First-principles data

monoclinic HfO2(-111) hydroxylated to 2.3 bridged and 2.3 terminal OH groups/nm², intact adsorbed SF6, 0.76 nm⁻² coverage; r²SCAN on r²SCAN+rVV10 geometries; shift of the vacuum level by the adsorbate (relative to the adsorbate-free surface): -0.34 eV